Simulation summary

MoTaTe$_4$ (space group P-6m2), neutral Te interstitial, 24-atom cell, chemical potentials of the pure elements
functional: PBE
remark: doubtful: it includes the strain energy of another functional's geometry
energy of formation: 3.6 eV

Ti$_3$MoSi$_2$C$_6$ (space group C2), neutral C monovacancy (site 1 of 3), 36-atom cell, chemical potentials of the pure elements
functional: r2SCAN
energy of formation: 1.5 eV